compound, space group, functional, result
monoclinic Cs1 In5 Te8, C2/m, r2SCAN+rVV10, average Bader charge of Cs 0.79 e; average Bader charge of In 0.88 e; average Bader charge of Te -0.65 e
rhombohedral Co8 Nb1 Zr3, R3m, r2SCAN, average Bader charge of Zr 1.43 e; average Bader charge of Nb 0.79 e; average Bader charge of Co -0.63 e
monoclinic Ag1 Au1 Pt1, C2/m, r2SCAN, average Bader charge of Pt -0.17 e; average Bader charge of Ag 0.26 e; average Bader charge of Au -0.09 e
rhombohedral CmBr₂F, R3m, r2SCAN+rVV10, average Bader charge of Cm 2.10 e; average Bader charge of Br -0.65 e; average Bader charge of F -0.81 e
Ca2Pt4CuGa3, P-4m2, r2SCAN, average Bader charge of Ca 1.46 e; average Bader charge of Pt -1.14 e; average Bader charge of Cu 0.13 e; average Bader charge of Ga 0.50 e
C13H12O6, P21, r2SCAN+rVV10, average Bader charge of C 0.41 e; average Bader charge of H 0.12 e; average Bader charge of O -1.14 e
Zr2Ni6Cu, C2/m, r2SCAN, average Bader charge of Zr 1.61 e; average Bader charge of Ni -0.48 e; average Bader charge of Cu -0.33 e
cubic Bi1 Ga4 Sn1, F-43m, r2SCAN, average Bader charge of Ga -0.05 e; average Bader charge of Sn 0.13 e; average Bader charge of Bi 0.06 e
orthorhombic Nb1 Rh1 Zn1, Imm2, r2SCAN, average Bader charge of Nb 1.01 e; average Bader charge of Rh -0.94 e; average Bader charge of Zn -0.07 e
monoclinic Ca2 Cu1 Ga2, C2/m, r2SCAN, average Bader charge of Ca 1.34 e; average Bader charge of Cu -0.72 e; average Bader charge of Ga -0.98 e
tetragonal Cl10 Mg3 Tl4, I4/mmm, r2SCAN+rVV10, average Bader charge of Tl 0.79 e; average Bader charge of Mg 1.74 e; average Bader charge of Cl -0.84 e
tetragonal Au4 Ge1 Sb3 Sr2, P-4m2, r2SCAN+rVV10, average Bader charge of Sr 1.46 e; average Bader charge of Au -0.78 e; average Bader charge of Ge 0.07 e; average Bader charge of Sb 0.04 e
monoclinic Br2 F3 Pu2, C2/m, r2SCAN+U, average Bader charge of Pu 1.91 e; average Bader charge of Br -0.69 e; average Bader charge of F -0.81 e
orthorhombic Ga1 S5 Sb1 Sr2, Cmc2₁, r2SCAN, average Bader charge of Sr 1.56 e; average Bader charge of Ga 1.27 e; average Bader charge of Sb 1.28 e; average Bader charge of S -1.13 e
tetragonal Au1 Rh1 V2, P4/mmm, r2SCAN, average Bader charge of V 1.01 e; average Bader charge of Rh -0.82 e; average Bader charge of Au -1.19 e
tetragonal Ag1 La1 Sr1 Zn1, P4mm, r2SCAN, average Bader charge of Sr 1.26 e; average Bader charge of La 1.23 e; average Bader charge of Ag -1.29 e; average Bader charge of Zn -1.21 e